Simulation summary

lithium strontium nitride Li4SrN2 (I41/amd, tetragonal), (110)-oriented surface, film thickness 5.3 Å; DFT (PBEsol); surface energy σ 1.18 J/m2
PdNiGeSi (Pmc21), (010) surface, 17.7 Å film; RPBE (remark: doubtful: it includes the strain energy of another functional's geometry); surface energy σ 1.19 J/m2